DFT results

At the SevenNet-l3i5 (machine-learned potential) level, BaSbAs (space group P3m1) (remark: doubtful; without LO-TO splitting) shows an ω_max(Γ) of 81 cm-1.

According to r2SCAN meta-GGA, BaSrZnO2Br2 (space group Cm) has a calculated density of 4.854 g cm⁻³, a mean nearest-neighbor separation of 2.399 Å, a cell length a of 11.66 Å, a b of 4.125 Å, a c-axis length of 8.064 Å and a conventional-cell β of 121.7 degrees.

According to DFT (PBEsol), ordered CuSn0.5Si0.5P2 (space group I-4) has a volume per atom of 19 Å³/atom.

According to DFT (PBEsol), CdCo3O4 (space group R-3m) (remark: not the ground state) has a calculated density of 7.359 g cm⁻³, a mean nearest-neighbor separation of 2.125 Å, a cell length a of 3.101 Å, a c-axis length of 28.71 Å and a ⟨d_NN⟩ (Co site, 6-fold coordination) of 2.100 Å.